DFT results

compound & symmetry & theory & K$_{0}$ [GPa] \\
\hline
Y3Ni2Si2 & Immm & r²SCAN & 95 \\
HgNO3 & P21 & r²SCAN+rVV10 & 26 \\